Calculated properties

compound  system  method  remark  result
the gas-phase ligand exchange RuF5 + Al(C2H5)3 → Ru(C2H5)F4 + Al(C2H5)2F  -  ωB97M-V//ωB97X-D3(BJ)  not checked against measurements; DFT didn't confirm the whole path; spin-contaminated; part of the path wasn't followed, so the barrier may be higher  transition-state enthalpy at 298 K (relative to the separated reactants, quartet path) -239.7 kJ/mol
the gas-phase ligand exchange TiBr4 + TiCl4 → TiBr3Cl + TiBrCl3  -  PBE0-D3(BJ)//ωB97X-D3(BJ)  not checked against measurements  relative enthalpy ΔH of the singlet TS in step 2 of 2 at 298 K (separated reactants as zero) 10.1 kJ/mol
formation of CrO(BCl$_{2}$O)Cl$_{3}$ from CrO$_{2}$Cl$_{2}$ and BCl$_{3}$ via gas-phase addition  -  CCSD(T)//ωB97X-D3(BJ)  not checked against measurements; part of the path wasn't followed, so the barrier may be higher; its basis overbinds saddles with such heavy atoms, so the barrier is probably too low  relative enthalpy ΔH of the singlet TS in step 1 of 2 at 298 K (separated reactants as zero) 67.1 kJ/mol
gas-phase ligand-exchange reaction HfI$_{4}$ + In(CH$_{3}$)$_{3}$ → Hf(CH$_{3}$)I$_{3}$ + In(CH$_{3}$)$_{2}$I  -  PW6B95-D3(BJ)//ωB97X-D3(BJ)  not checked against measurements  relative enthalpy ΔH of the singlet TS in step 1 of 2 at 298 K (separated reactants as zero) -25.1 kJ/mol
the gas-phase ligand exchange BBr3 + Al(CH3)2Cl → BBr2Cl + Al(CH3)2Br  -  PW6B95-D3(BJ)//ωB97X-D3(BJ)  not checked against measurements  relative enthalpy ΔH of the singlet TS in step 2 of 2 at 298 K (separated reactants as zero) -30.5 kJ/mol
gas-phase ligand exchange Ni(acac)2 + AlH(CH3)2 → NiH(acac) + Al(acac)(CH3)2  acac: acetylacetonate  r2SCAN-D4//ωB97X-D3(BJ)  not checked against measurements; a ground state's spin is unsure  relative enthalpy of the triplet transition state for step 2 of 2 at 298 K (separated reactants = 0) -128.2 kJ/mol
the gas-phase ligand exchange Co(acac)2 + SiH2I2 → Co(acac)I + SiH2IOC(CH3)(CHC(CH3)(O))  acac: acetylacetonate  r2SCAN-D4//ωB97X-D3(BJ)  not checked against measurements  relative enthalpy of the transition state at 298 K, quartet path, step 2/2, versus separated reactants 15.6 kJ/mol
the gas-phase reaction Ru(EtCp)(dmpd) + Si(NH2)4 → Ru(dmpd)(NH2) + Si(NH2)3(cyclo[C(CH2CH3)CHCHCHCH])  second reactant: a molecular model of an amino group; surface modeled: silicon nitride; dmpd: 2,4-dimethylpentadienyl  PBE0-D3(BJ)//ωB97X-D3(BJ)  not checked against measurements; another of the model's groups binds in the highest saddle, which may lie too low; a lower saddle may exist  relative enthalpy ΔH of the singlet TS in step 2 of 2 at 298 K (separated reactants as zero) 213.5 kJ/mol
gas-phase ligand-exchange reaction MoO$_{2}$(CH$_{3}$)Cl + Al(CH$_{3}$)$_{3}$ → MoO$_{2}$(CH$_{3}$)$_{2}$ + Al(CH$_{3}$)$_{2}$Cl  -  PBE0-D3(BJ)//ωB97X-D3(BJ)  not checked against measurements; the saddle lies below the separated products; part of the path wasn't followed, so the barrier may be higher  enthalpy of the singlet transition state relative to the separated reactants at 298 K -44.9 kJ/mol
ligand redistribution IrCl₃(g) + SiH(CH₃)₃(g) → IrHCl₂(g) + SiCl(CH₃)₃(g)  -  r2SCAN-D4//ωB97X-D3(BJ)  not checked against measurements; strong spin-orbit coupling is left out  relative enthalpy of the triplet transition state for step 2 of 2 at 298 K (separated reactants = 0) -97.4 kJ/mol
gas-phase ligand exchange via proton transfer HfI₄ + (CH₃)₂NNH₂ → Hf(CH₃N(CH₃)NH)I3 + HI  -  PBE0-D3(BJ)//ωB97X-D3(BJ)  the same calculation in ωB97M-V missed its lab check on activation energies  relative enthalpy ΔH of the singlet TS in step 2 of 2 at 298 K (separated reactants as zero) -17.6 kJ/mol
gas-phase protolysis MoCp2Cl2 + HI → MoCpCl2I + CpH  -  PW6B95-D3(BJ)//ωB97X-D3(BJ)  the same calculation in ωB97M-V missed its lab check on activation energies  relative enthalpy ΔH of the singlet TS in step 2 of 2 at 298 K (separated reactants as zero) 119.5 kJ/mol
gas-phase protolysis Pt(CH3)2CpI + HI → Pt(CH3)CpI2 + CH4  -  ωB97M-V//ωB97X-D3(BJ)  this method missed its lab check on activation energies  relative enthalpy ΔH of the singlet TS in step 1 of 2 at 298 K (separated reactants as zero) 111.9 kJ/mol
gas-phase ligand exchange Ni(dmap)2 + Si2H6 → NiH(dmap) + CH3N(CH3)CH2CH(CH3)OSiH2SiH3  dmap: 1-dimethylamino-2-propoxide  r2SCAN-D4//ωB97X-D3(BJ)  not checked against measurements  relative enthalpy of the triplet transition state for step 2 of 2 at 298 K (separated reactants = 0) 12.6 kJ/mol
gas-phase ligand exchange Mo(N(CH$_{3}$)$_{2}$)4 + Si$_{2}$H$_{6}$ → MoH(N(CH$_{3}$)$_{2}$)3 + CH$_{3}$N(CH$_{3}$)SiH$_{2}$SiH$_{3}$  -  PBE0-D3(BJ)//ωB97X-D3(BJ) (ωB97X-V for some structures)  not checked against measurements  relative enthalpy of the triplet transition state for step 2 of 2 at 298 K (separated reactants = 0) 31.2 kJ/mol
gas-phase ligand exchange MoO2I2 + Al(N(CH3)2)3 → MoO2(N(CH3)2)I + Al(N(CH3)2)2I  -  r2SCAN-D4//ωB97X-D3(BJ)  not checked against measurements  relative enthalpy ΔH of the singlet TS in step 1 of 2 at 298 K (separated reactants as zero) -37.3 kJ/mol